Computed values

oxygen vacancy complexed with nitrogen in the vicinity of the interface of amorphous Al2O3 with bixbyite-type In2O3(001), 7.3 Å from interface 1, on the bixbyite In2O3 side | hybrid DFT (HSE06) (remark: one site in one model; this method missed its lab check) | isotropic HFCC (14N) of the atom with the largest spin population, charge state +3: 22.9 MHz